formula	system	method	remark	A_iso(¹⁷O) [MHz]	¹⁷O hyperfine coupling Axx (smallest-magnitude principal value) [MHz]	¹⁷O hyperfine coupling Ayy (intermediate-magnitude principal value) [MHz]	oxygen-17 principal hyperfine parameter A of largest magnitude [MHz]
amorphous GaZnO_x (Ga/Zn = 1/5)	O atom (neighbours Ga at 1.88 Å (which has 4 O), Ga at 1.93 Å (3 O), Zn at 2.07 Å (4 O), Zn at 2.09 Å (4 O); 3.27 Å from the defect) at an O vacancy holding one H (charge 0; as H on metal; the missing O was bonded to 1 Ga and 2 Zn; nearest metals Ga at 1.8 Å, Zn at 1.9 Å, Zn at 1.9 Å, Zn at 3.2 Å and Zn at 3.3 Å)	LAK on r²SCAN geometries	not checked against measurements; a learned potential made the glass; it may ionize in a larger cell; this form is never the stable one in HSE06	-99.0	-89.0	-90.0	-119